| formula | space group | system | method | remark | result |
|---|---|---|---|---|---|
| bare MgO(100) | - | intact adsorbed XeF2, coverage 0.71 per nm² | r²SCAN on r²SCAN+rVV10 geometries | at best metastable, as a reacted form is lower | vacuum level with the adsorbate relative to that of the adsorbate-free surface -0.05 eV |
| interstitial Y in a-C:H (36 at.% H) | - | charge state +2, E_F at midgap, averaged over the lowest-energy site of each cell | r2SCAN | not checked against measurements; the glass is a bond-switching model; charge or spin leaves the guest in some cells; the glass settled further in some cells | solution energy relative to bulk Y 1.67 eV; solution energy relative to a free yttrium atom -2.44 eV |
| cubic BAs | - | Mn_B, global-minimum configuration found for each charge state | HSE06 | not checked against measurements | lowest eigenvalue of the elastic dipole tensor in charge state +1, with the Fermi level at the VBM (positive for lattice expansion) 11.3 eV; middle eigenvalue of the elastic dipole tensor, charge state +1, E_F at the valence band maximum (positive for lattice expansion) 11.9 eV; highest principal component of the elastic dipole tensor, P_max (charge state +1, Fermi level at the valence band maximum, positive for expansion of the host) 21.9 eV |
| zincblende Si0.5Ge0.5 | - | P_Ge–P_Si, atomically ordered alloy, C_3v-symmetric defect with q = 0 | PBEsol at r²SCAN's lattice | - | ⟨d(P–Si)⟩ over 3 neighbours for the defect's P nearest to Si (64-site supercell, one k-point) 2.283 Å; ⟨d(P–Ge)⟩ over 3 neighbours for the defect's P nearest to Ge (64-site supercell, one k-point) 2.374 Å |
| first intermediate species in the splitting of the Si–N linkage of SiF3–N(CH3)2 (a molecular cluster model of SiCN) by H3PO4 attack in water | - | 3 further explicit waters, etchant at 1 mol/L, associative path; at this point: adduct | B3LYP-D4/C-PCM | - | length of the Si–N bond to the leaving group 1.945 Å; silicon–oxygen distance in the new bond 1.655 Å; angle between the newly formed bond and the leaving-group bond 91 degrees |
| aminated monoclinic HfO2(001), with 3.8 bridging NH2 and 3.8 bridging OH per nm², then modified (added HF: 5.7 per nm²) | - | recoil ejection of F from the surface, 8.616 eV primary knock-on atom F, 2.32 Å deeper than the outermost atom, 1 F–Hf bond to the slab, directed along the normal toward vacuum, 1.06 nm² cell, 0 K, one simulation | r²SCAN molecular dynamics | the fragment may still share charge with the slab where its flight was stopped | ΔPE at 5.87 fs 0.92 eV; ΔPE at 12.2 fs 2.02 eV; ΔPE at 17.88 fs 2.54 eV; ΔPE at 25.07 fs 2.93 eV; ΔPE at 31.29 fs 3.27 eV; ΔPE at 39.08 fs 3.80 eV |
| TiO2(001) (anatase, hydroxylated, terminal OH at 4.7 nm⁻²) | - | surface O atom (bonded to H and 2 Ti; 1.0 Å below the adsorbate-free surface's top heavy atom) beside the adsorbed product of the step O-TiBr3* + H2O → O-TiBr2(OH)* + HBr (earlier: TiBr4 binds at O-H and loses Br as HBr), at a coverage of 0.78/nm² | r²SCAN ΔSCF on r²SCAN+rVV10 geometries | its lab check passed, but had no case like this; the real surface's full reconstruction is left out; the product may have lower forms | O 1s core ionization energy (relative to the vacuum level of the surface with no adsorbate, calibrated using one experimental peak) 537.05 eV; O 1s CLS relative to the substrate component 1.39 eV; O 1s initial-state shift vs. the substrate line 0.23 eV; O 1s final-state shift vs. the substrate line 1.16 eV |
| interstitial Ga in amorphous Ta3N5 | - | charge state +3, E_F at midgap, averaged over the lowest-energy site of each cell | PBEsol on r²SCAN geometries | not checked against measurements; a learned potential made the glass | solution energy relative to bulk Ga -1.84 eV; solution energy relative to a free gallium atom -4.91 eV |
| 4H-SiC (P63mc) doped with manganese to 1.3×10²¹ cm⁻³ (2.78% of the silicon sites) | - | r2SCAN cell dimensions of the dopant-free crystal, periodic neutral dopants, k site 4-fold coordinated by C, local point group 3m, spin-orbit effects excluded | TASK on r²SCAN geometries | not checked against measurements; another form is close in energy, and other methods may prefer it | calculated average energy of the lowest in-gap majority-spin Mn d state, referenced to the valence band maximum 1.23 eV; calculated bottom of the lowest majority-spin Mn d level in the gap (above the valence band edge) 0.78 eV; calculated top of the lowest Mn d in-gap level, majority spin, above the VBM 1.64 eV; percentage occupation of the lowest majority-spin Mn d-derived level in the band gap 52 %; share on Mn of the lowest majority-spin Mn d level in the gap 46 % |
| reaction Zr(CH3O)(MeCp)2* → Zr(CH3O)(MeCp)* + (MeCp)* on Al-terminated D023-ZrAl3(110) | - | - | optB88-vdW//rev-vdW-DF2 | the same calculation in rev-vdW-DF2 missed its lab check; the barrier may be far too high, as the path may not begin at the reactant's lowest pose; no saddle was found on the path | top of the proposed energy profile, referenced to the adsorbed reactant 0.71 eV |
| a-Ga-Zn-O (cation ratio Ga:Zn = 1:2) | - | O atom (bonded to 4 Zn; 3.58 Å from the defect) at interstitial H (charge -1; as a hydroxyl; nearest metals Zn at 2.5 Å, Ga at 2.5 Å, Zn at 2.6 Å, Zn at 2.7 Å and Zn at 3.0 Å) | LAK on r²SCAN geometries | such values missed their lab check; a learned potential made the glass; metals trap two of the electrons, and in HSE06 such forms are almost never as stable as charge +1; includes a lasting rearrangement of the glass | ¹⁷O quadrupolar coupling constant C_Q -2.50 MHz |
| reaction of the OH⁻ anion with Si(OH)F2–OSiH3 (model compound for SiO2) that cleaves the Si–O linkage in water | - | 6 added explicit waters, c(etchant) = 1 mol/L, associative path instead of the lowest path located | ωB97M-V/C-PCM//B3LYP-D4 | this method missed its lab check | maximum Gibbs energy rise from the reactants or any minimum to a later transition state at 25 °C 60.5 kJ/mol |
| the reaction HCHO* → CH2* + O* on Ru(0001) precovered with 1.9 (EtCp) per nm² | - | 1.59 nm² cell | RPBE//rev-vdW-DF2 | - | transition-state energy relative to the adsorbed reactant 1.05 eV |
| uncovered (111) face of copper | - | band of the symmetric Mo-C stretch of C bonded to Mo and O (mixed with the skeletal bend at C bonded to Mo and O; one mode per cell) at the reacting site after the step Mo(CO)6 → Mo(CO)5* + CO*, cell covering 0.9 square nanometres | PBEsol | such values missed their lab check in r2SCAN+rVV10; the product may have lower forms | harmonic wavenumber 449 cm⁻¹ |
| Si(100)-(2×1), with one NH2 and one H on each dimer, and every NH2 on the same side of the row | - | band of the C-C stretch of CH3 bonded to C (mixed with the N-C stretch of CH2 bonded to C and N; the lower in wavenumber of 2 such; 2 modes per cell) at the reacting site after the step N-H* + Hf(NEtMe)4 → N-Hf(NEtMe)3* + HNEtMe, 1.2 nm² cell | r²SCAN+rVV10 | the product may have lower forms | minimum harmonic wavenumber among the band's modes 881 cm⁻¹; highest harmonic normal-mode frequency within the band 891 cm⁻¹ |
| beta-Ga2O3 | - | S_O–V_Ga, Ga site with 4 O neighbours at a mean 1.84 Å and O site with 3 Ga neighbours at a mean 1.87 Å, magnetic moment 1 μ_B at q = 0 and 0 μ_B at q = -1 | HSE06 | the same atoms are lower as another defect; the host also self-traps holes; such energies were too low in their lab check | vertical PL energy, valence band hole captured by the defect at q = -1 1.75 eV |
| zinc-blende GaAs | F-43m | Fe migration by the vacancy mechanism, path: the lowest for long-range travel, on Ga's site, paired with a vacancy of Ga, charge -3 | HSE06 | the same calculation in r2SCAN missed its lab check | activation volume for migration (positive when the barrier increases with pressure) -1.8 Å3; rate of change of the diffusion barrier with equibiaxial tensile strain in the (001) plane, lowest value over orientations -25 meV/%; rate of change of the diffusion barrier with equibiaxial tensile strain in the (001) plane, highest value over orientations 75 meV/%; minimum strain derivative of the migration barrier over orientations, uniaxial stress along [110] (tensile strain positive) -31 meV/%; highest change in migration barrier per unit tensile strain over all orientations, uniaxial stress along [110] 54 meV/% |
| monolayer WSe2 capped with amorphous HfO2 | - | Hf atom (bonded to 5 O at 2.00 to 2.11 Å; 2.0 Å from the defect's centre; 6.2 Å into the amorphous HfO2 from the interface) at an O vacancy (charge 0; 6.4 Å into the amorphous HfO2 from the interface) in a stack | PBEsol ΔSCF on HSE06+D3(BJ) geometries | atoms' shifts narrowly missed their lab check; one small model of the interface; the frozen core made Hf's shifts 21% too large in test molecules | Hf 4f CLS vs. mean BE inside defect-free a-HfO2 -0.58 eV; initial-state contribution to the Hf 4f core-level shift relative to the mean line position inside defect-free amorphous HfO2 -0.27 eV; core-hole relaxation contribution to the Hf 4f chemical shift vs. the defect-free a-HfO2 interior average -0.31 eV |
| 4H-SiC(0001), with one OH on each top Si atom | - | ordered monolayer of the aminosilane C12H29NSi (O-H* + R-SiMe2(NMe2) → O-SiMe2R* + HNMe2, R = octyl), 2.44 molecules per nm², 1 per cell | r²SCAN+rVV10 on rev-vdW-DF2 geometries | not checked against measurements; on the hexagonally stacked one of this polytype's two terraces | average reaction energy per adsorbate (uncoated surface and gas as reference, negative = favourable) -0.64 eV |
| O vacancy near the interface of SiO2 on the polar faces of 4H-SiC | - | 0.7 Å into the amorphous SiO2 from interface 2, the C face (000-1) of 4H-SiC against SiO2 | HISS | one site in one model; shallow levels aren't counted | stable charge state across the 4H-SiC band gap 0.00 e |
| cubic Y2O3 | Ia-3 | vacancy of O next to a vacancy of Y, charge 0, spin 1/2, on the Y site with 6 O at a mean 2.28 Å, about C1 symmetry, nucleus: O with 3 Y at 2.14 to 2.19 Å, 3.27 Å from the atom with the most spin | HSE06 | this charge is never the stable one | ¹⁷O isotropic hyperfine coupling constant -2.73 MHz; axial component of the ¹⁷O hyperfine tensor, (A∥ − A_iso)/2 -3.15 MHz; ¹⁷O C_Q -1.40 MHz; quadrupolar asymmetry parameter η_Q 0.78; site spin magnetisation (Voronoi-cell integration) 0.017 electrons; p-orbital spin population in the atom's PAW sphere 0.016 electrons |
| gaseous BCl2(NEt2) | - | name: dichloro(diethylamino)borane | binary-encounter-Bethe (BEB) theory on G0W0 levels//ωB97X-D3(BJ) | not checked against measurements | electron energy E_max at peak ionization cross section 72 eV |
| gaseous La(SiH3)3 | - | name: tris(silyl)lanthanum | G0W0@ωB97X-D3(BJ)//ωB97X-D3(BJ) | not checked against measurements | binding energy of occupied level 7, counted from the highest, with levels of like energy grouped 16.8 eV; binding energy of occupied level 8, counted from the highest, with levels of like energy grouped 17.4 eV; binding energy of occupied level 9, counted from the highest, with levels of like energy grouped 26.4 eV |
| zero-bias MIM junction of FE HfO2(001) (Pca2_1) with W(110) on both sides | - | film of 10 cation planes, bcc W strained to match the film, sharp interfaces with a single domain, polarization referenced to cubic fluorite, plane 1 at the interface the polarization points away from | r²SCAN+rVV10 | not checked against measurements | mean Bader charge per cation in cation plane 1 2.44 e; mean Bader charge per cation in cation plane 2 2.65 e; mean Bader charge per cation in cation plane 3 2.65 e; mean Bader charge per cation in cation plane 4 2.65 e; mean Bader charge per cation in cation plane 5 2.65 e; mean Bader charge per cation in cation plane 6 2.66 e |